{"formula": "vapor-phase conversion of BBr3 and Si2H6 into BHBr2 and SiH3SiH2Br by exchange of ligands", "xc": "ωB97X-D3(BJ)", "interatomic distance R(B-H) of the newly created bond in the first product [Å]": 1.19, "Mayer bond index for the B-H bond formed in the first product": 0.99, "q_Hirshfeld(B) in product 1 [e]": 0.12, "length of the new silicon–bromine bond in the second reaction product [Å]": 2.23, "Mayer bond order (MBO) of the newly formed Si–Br bond in the second product": 1.11, "Si Hirshfeld charge (reaction site, product 2) [e]": 0.22}